With r²SCAN ΔSCF, we obtain for Co at the Ge position (Co_Ge) in argutite (germanium oxide) (charge -1, atom: O with 2 Ge at 1.85 to 1.86 Å and 1 Co at 1.89 Å, 1.9 Å from the defect) (remark: such values missed their lab check) a binding-energy shift of the O 1s photoemission peak from its position in the defect-free material of -0.82 eV, an O 1s BE shift due to initial-state effects, relative to the perfect lattice of -0.67 eV and a screening contribution to the O 1s binding-energy shift with respect to the pristine crystal of -0.15 eV. Calculations on a Ti–Be defect pair (Ti_Ga–Be_Ga) in monoclinic gallia (charge 0, on the Ga site with 4 O at 1.84 to 1.87 Å and the Ga site with 6 O at 1.94 to 2.08 Å, atom: O with 1 Ti at 1.81 Å, 1 Be at 1.87 Å and 1 Ga at 2.03 Å, 1.8 Å from the defect) with r²SCAN ΔSCF (remark: such values missed their lab check) yield a ΔEB(O 1s) relative to the same site in the perfect lattice of -0.13 eV, an O 1s XPS chemical shift vs. the mean of all oxygen sites in the defect-free crystal of -0.36 eV, an initial-state O 1s binding-energy shift with respect to the corresponding site in the pristine crystal of 0.24 eV and a screening contribution to the O 1s binding-energy shift with respect to the corresponding site in the pristine crystal of -0.37 eV. Calculations on an O atom (in C5MoO5; bonded to C; one of 5 alike) of reacted Mo(CO)6 (split into C5MoO5 (on Cu) and CO (on Cu)) on bare Cu(100) (coverage 0.99 per nm²) with r²SCAN ΔSCF on r²SCAN+rVV10 geometries (remark: not checked against measurements; other products may be lower) yield a core-level shift (CLS) of O 1s, after addition of the surface's pre-adsorption work function, with respect to O bound to C in the free hexacarbonylmolybdenum(0) molecule of -3.06 eV, an initial-state part of the O 1s shift (relative to O bonded to C in gaseous hexacarbonylmolybdenum, after adding the adsorbate-free surface's work function) of -0.51 eV and a final-state (screening) part of the O 1s shift (relative to O bonded to C in gaseous hexacarbonylmolybdenum, after adding the adsorbate-free surface's work function) of -2.55 eV. With HSE06 ΔSCF on r²SCAN geometries, we obtain for the O atom (of those within 4 Å) whose 1s level changes most at an O vacancy holding one H (charge +1) in amorphous oxide of Ga and Zn in the atomic ratio 1:2 (remark: not checked against measurements; a learned potential made the glass; without the cell's charged background, about 0.2 eV higher per unit of positive charge; some sites include a lasting rearrangement of the glass) an average O 1s binding energy shift of 21 sites with respect to the O average in the defect-free film of 0.21 eV, a ΔBE(O 1s) relative to the O mean in the defect-free film (min of 21 sites) of -0.65 eV, an Eb(O 1s, highest of 21 sites) − Eb(O 1s, defect-free film mean) of 1.02 eV, a mean core-level binding-energy shift ΔEB of O 1s (5 sites bonded to 1 Ga and 2 Zn, zero at the O average of the defect-free film) of -0.04 eV and a mean core-level binding-energy shift ΔEB of O 1s (10 sites bonded to 1 Ga and 3 Zn, zero at the O average of the defect-free film) of 0.23 eV. With r²SCAN ΔSCF on HSE06 geometries, we obtain for an O atom (bonded to 2 Si at 1.61 to 1.65 Å with an angle of 153°; 2.4 Å from the defect's centre; 0.3 Å into the amorphous Si4O5N2 from the interface) at interstitial H (charge -1; 1.0 Å into the Si from the interface) in a stack of Si₄O₅N₂ film on the Si(001) substrate (remark: atoms' shifts narrowly missed their lab check; one small model of the interface; a bond of the stack has broken) an O 1s core-level shift relative to the same atom in the defect-free structure of -0.42 eV. Calculations on an O atom (bonded to 4 Al at 1.84 to 2.15 Å; 2.8 Å from the defect's centre; 3.2 Å into the amorphous Al2O3 from the interface) at In on Al's site (charge 0; 1.4 Å into the amorphous Al2O3 from the interface) in a stack of a-Al₂O₃ on a-InGaZnO₄ with r²SCAN ΔSCF on HSE06 geometries (remark: atoms' shifts narrowly missed their lab check; one small model of the interface; includes a wider rearrangement of the stack; atoms move off their sites) yield a ΔBE(O 1s) vs. the interior mean of defect-free amorphous Al₂O₃ of 0.58 eV. With PBEsol ΔSCF on r²SCAN+rVV10 geometries, we obtain for an O atom (in O2; bonded to O, and to Ga of the surface; accepting an H bond from N) of reacted O3 (split into H2NO (with NH2 from the slab, with no bond to the surface) and O2 (on Ga)) on (101̄0) surface of GaN with one NH₂ group bound to each outermost gallium atom and one hydrogen atom to each outermost nitrogen atom (coverage 1.01 × 10¹⁴ cm⁻²) (remark: not checked against measurements; other products may be lower) an O 1s BE shift (reference: O attached to O in O₃ vapor) of -5.49 eV. Calculations on a Ti–Al defect pair (Ti_Hf–Al_Hf) in hafnium zirconate (Pc, No. 7) (polar orthorhombic phase, Hf and Zr in alternate (001) planes, charge -1, atom: O with 1 Al at 2.01 Å, 2 Zr at 2.14 to 2.30 Å and 1 Ti at 2.26 Å, 2.0 Å from the defect) with PBEsol ΔSCF on r²SCAN geometries (remark: such values missed their lab check) yield a ΔEB(O 1s) relative to the same site in the perfect lattice of -0.57 eV and an O 1s XPS chemical shift vs. the mean of all oxygen sites in the defect-free crystal of -0.35 eV. With r²SCAN ΔSCF, we obtain for an O atom (bonded to 2 W at 2.03 to 2.45 Å and 2 Hf at 2.12 to 2.35 Å; 2.4 Å from the defect's centre; 1.7 Å into the orthorhombic Hf0.5Zr0.5O2 from the electrode's outer plane that the polarization points away from) at interstitial H (0.9 Å outside the electrode's outer plane that the polarization points away from) in a stack of slab of orthorhombic Hf₀.₅Zr₀.₅O₂ between the (001) faces of two tungsten electrodes, with a further 6.0 O atoms per square nanometre (remark: atoms' shifts narrowly missed their lab check; one small model of the interface; the stack has a lower, rebuilt form) an O 1s core-level shift relative to the same atom in the defect-free structure of -0.08 eV. With r²SCAN ΔSCF on r²SCAN+rVV10 geometries, we obtain for a surface O atom (bonded to 3 La, and to Hf of the adsorbate; 0.5 Å above the adsorbate-free surface's top heavy atom) beside intact adsorbed HfCp(NMe2)3 on bare hexagonal La₂O₃(0001) surface (coverage 0.83 × 10¹⁴ cm⁻²) (remark: its lab check passed, but had no case like this; the substrate's O line converged slowly; a little less sure, as it converged slowly) an O 1s BE shift from the substrate signal of 0.72 eV and a relaxation contribution to the O 1s chemical shift with respect to the substrate peak of 0.16 eV. With PBEsol ΔSCF on r²SCAN+rVV10 geometries, we obtain for an O atom (bonded to C and Nb; accepting 2 H bonds from O; one of 5 alike) of intact adsorbed Nb(OEt)5 on hydroxylated alpha-phase Al₂O₃ (0001) with 15.3 × 10¹⁴ bridging OH groups per cm² (coverage 0.73 × 10¹⁴ cm⁻²) (remark: not checked against measurements) a core-level O 1s binding-energy shift (relative to O bonded to C and Nb in gaseous Nb(OEt)5) of -0.84 eV. Calculations on an O atom (neighbours Ga at 1.85 Å (which has 4 O), Ga at 1.87 Å (4 O), Zn at 2.00 Å (4 O); 2.5 Å from the defect) at an O vacancy holding one H (charge +1; as H on metal; the missing O was bonded to 2 Ga and 1 Zn; nearest metals Ga at 1.7 Å, Zn at 2.0 Å, Ga at 2.5 Å, Ga at 2.8 Å and Ga at 3.2 Å) in amorphous oxide of Ga and Zn in the atomic ratio 5:1 with LAK ΔSCF on r²SCAN geometries (remark: not checked against measurements; a learned potential made the glass; without the cell's charged background, about 0.2 eV higher per unit of positive charge) yield an oxygen 1s core-level binding energy minus its mean value in the film without defects of 0.42 eV. Calculations on an O atom (in C6H15O3Si; bonded to C and Si, and to Hf of the surface; O-C 1.49 Å, O-Si 1.70 Å, O-surface Hf 2.26 Å) of reacted Si(OEt)4 (split into C6H15O3Si (on Hf and O) and C2H5O (on Hf)) on clean monoclinic HfO₂(001) surface (coverage 0.95 × 10¹⁴ cm⁻²) with HSE06 ΔSCF on r²SCAN+rVV10 geometries (remark: not checked against measurements; the surface is metastable, as it has a lower form; other products may be lower) yield an O 1s CLS (ref. O bonded to C and Si in Si(OEt)4 gas) of 1.93 eV. Calculations on a vacancy–Na defect pair (Vac_Cu–Na_Cu) in dicopper oxide (Pn3̄m, No. 224) (charge -1, atom: O with 3 Cu at 1.82 to 1.83 Å and 1 Na at 2.26 Å, 1.7 Å from the defect) with r²SCAN ΔSCF (remark: such values missed their lab check) yield a binding-energy shift of the O 1s photoemission peak from its position in the defect-free material of -1.41 eV, an O 1s BE shift due to initial-state effects, relative to the perfect lattice of -1.37 eV and a screening contribution to the O 1s binding-energy shift with respect to the pristine crystal of -0.04 eV. Calculations on an O atom (of a hydroxyl; neighbours In at 2.21 Å (which has 5 O), In at 2.39 Å (5 O), In at 2.41 Å (5 O); H at 0.968 Å; 0.97 Å from the defect) at interstitial H (charge -1; as a hydroxyl; nearest metals In at 2.6 Å, In at 2.7 Å, In at 2.7 Å, In at 2.7 Å and In at 2.7 Å) in amorphous oxide with a metal composition of In:Ga:Zn = 4:1:1 with HSE06 ΔSCF on r²SCAN geometries (remark: a learned potential made the glass; the structure isn't a minimum in HSE06; it may ionize in a larger cell; metals trap two of the electrons, and in HSE06 such forms are almost never as stable as charge +1; without the cell's charged background, about 0.2 eV higher per unit of positive charge) yield an oxygen 1s core-level binding energy minus its mean value in the film without defects of 1.29 eV. With r²SCAN ΔSCF on HSE06 geometries, we obtain for an added O atom (bonded to 2 Si at 1.64 to 1.65 Å with an angle of 135°; 1.7 Å into the Si from the interface) at a regular Si-Si bond with added O (charge 0; 1.5 Å into the Si from the interface) in a stack of SiO₂ on (001) silicon (model 3) (remark: atoms' shifts narrowly missed their lab check; one small model of the interface; includes this model's interface dipole) a ΔBE(O 1s) vs. the interior mean of defect-free amorphous SiO₂ of -1.19 eV.